Computed values

Calculations on the (100) AgMg8Cd7Te16 surface (Pm, #6) (slab: large) with BEEF-vdW, on RPBE's structures yield a BEEF-vdW chlorine adsorption energy E_ads of -0.41 eV.
With BEEF-vdW, on RPBE's structures, we obtain for the (131) C49-titanium disilicide surface (slab: large) a BEEF-vdW chlorine adsorption energy E_ads of -1.54 eV, a BEEF-vdW adsorption energy of OH of -1.01 eV and a BEEF-vdW adsorption energy difference E_ads(Cl) − E_ads(OH) of -0.53 eV.